Computed values

| compound | case | theory | remark | result |
|---|---|---|---|---|
| non-crystalline InGaZnO4 | O atom (bonded to 1 In, 1 Ga and 1 Zn; 3.47 Å from the defect) at an O vacancy (charge +2; the missing O was bonded to 2 In and 2 Ga; nearest metals In at 2.2 Å, Ga at 2.3 Å, Ga at 2.4 Å, In at 2.7 Å and Ga at 3.3 Å) | LAK on r2SCAN geometries | such values missed their lab check; a learned potential made the glass; the sign means little, as η is near 1 | NQCC C_Q for ¹⁷O 4.11 MHz |
| amorphous InGaZnO_x (In/Ga/Zn molar ratio 1/2/1) | O atom (bonded to 1 In, 2 Ga and 1 Zn at 1.84 to 2.33 Å), melt-quench model no. 8, without defects | HSE06 on r2SCAN geometries | such values missed their lab check; a learned potential made the glass | NQCC C_Q for ¹⁷O -3.65 MHz |
| amorphous In2O3 | O atom (bonded to 4 In at 2.12 to 2.23 Å) (the higher in coupling of 2 such), defect-free, quenched sample 7 | r2SCAN | such values missed their lab check; a learned potential made the glass | NQCC C_Q for ¹⁷O 2.22 MHz; quadrupolar asymmetry 0.62 |
| amorphous InGaZnO_x (In/Ga/Zn molar ratio 3/1/2) | O atom (bonded to 4 In; 2.55 Å from the defect) at interstitial H (charge -1; as H on metal; nearest metals Zn at 1.7 Å, In at 1.9 Å, In at 2.2 Å, In at 2.8 Å and In at 3.2 Å) | HSE06 on r2SCAN geometries | such values missed their lab check; a learned potential made the glass; usually not the lowest form at this charge; the sign means little, as η is near 1 | NQCC C_Q for ¹⁷O -1.28 MHz |